Formula, Space group, Method, Calculated blueshift of the absorption onset from the bandgap [eV], Direct optical absorption onset E_onset at 10 μm⁻¹ [eV], Optical absorption coefficient for vertical transitions at a wavelength of 589 nm [per μm], Photovoltaic efficiency limit of a 0.5 μm film from direct optical transitions [%]
Al2SiS, I-42d, r²SCAN shifted to the HSE06 gap, 0.56, 2.81, 0.00, 11.6
marcasite-type RuP2, Pnnm, r²SCAN shifted to the HSE06 gap, 0.74, 2.23, 6.5, 13.4